Simulation summary

## Ca4SmO10B3 (Cm)
r²SCAN, of the electrons alone, at long wavelengths results
refractive index (RI): 1.744
birefringence δ: 0.034

## TlGe2SbSe6 (P1)
PBEsol, of the electrons alone, at long wavelengths results
refractive index (RI): 3.340
birefringence δ: 0.598

## ThMg2SiN4 (I-42m)
r²SCAN, of the electrons alone, at long wavelengths results
refractive index (RI): 2.453
birefringence δ: 0.029

## BeK2SiO4 (I-4)
r²SCAN, of the electrons alone, at long wavelengths results
refractive index (RI): 1.627
birefringence δ: 0.007